{"compound": "LaAl2", "space_group": "Fd-3m", "system": "on the lattice of ScAl2", "method": "DFT (PBEsol)", "lowest zone-center optical phonon frequency (negative if imaginary) [cm-1]": 127.9}
{"compound": "LiGaSiO4", "space_group": "C2/m", "method": "MACE-MPA-0 (machine-learned potential)", "lowest zone-center optical phonon frequency (negative if imaginary) [cm-1]": 101.4}
{"compound": "Au3Li", "space_group": "Pm-3m", "method": "DFT (PBEsol)", "lowest zone-center optical phonon frequency (negative if imaginary) [cm-1]": 93.12}
{"compound": "barium palladium phosphide BaPd2P2", "space_group": "P4/mmm", "method": "DFT (r2SCAN)", "lowest zone-center optical phonon frequency (negative if imaginary) [cm-1]": 83.48}
{"compound": "magnesium zinc oxide Mg4ZnO5", "space_group": "Immm", "method": "DFT (PBE)", "remark": "doubtful", "lowest zone-center optical phonon frequency (negative if imaginary) [cm-1]": 117.0}
{"compound": "niobium tungsten telluride NbWTe4", "system": "2D form, biaxial in-plane strain ε = +3%", "method": "PET-OMAD-S (machine-learned potential)", "lowest zone-center optical phonon frequency (negative if imaginary) [cm-1]": 66.32}
{"compound": "potassium silver niobium sulfide KAg2NbS4", "space_group": "I-42m", "method": "PET-OMAD-S (machine-learned potential)", "remark": "doubtful: it relaxed to a cell whose proportions differ from the given one's by over 8%", "lowest zone-center optical phonon frequency (negative if imaginary) [cm-1]": 26.18}
{"compound": "Zn2NBr", "space_group": "Pnma", "method": "MACE-MPA-0+D3(BJ) (machine-learned potential)", "lowest zone-center optical phonon frequency (negative if imaginary) [cm-1]": -41.75}